Simulation summary

We ran r²SCAN+rVV10 on an antipolar Pbca Hf0.5Zr0.5O2 (001) slab in vacuum (6 cation layers) (indices based on a 10.0 × 5.2 × 5.1 Å unit cell, layered Hf/Zr ordering, 2 adsorbed H2O per face, 53 Å² surface cell) (remark: not checked against measurements) and found that its effective coordination number in cation layer 1 (counted from the surface, mean of both faces) is 5.6, its effective coordination number in cation layer 2 (counted from the surface, mean of both faces) is 6.8 and its effective coordination number in cation layer 3 (counted from the surface, mean of both faces) is 6.8.